DFT results

Task: estimate the r2SCAN result for inverse perovskite La₃InN.
Answer: bulk modulus K 69 GPa

Task: estimate the r2SCAN+U+rVV10 result for Br6 Fe1 Ir1 (#163).
Answer: bulk modulus K 22 GPa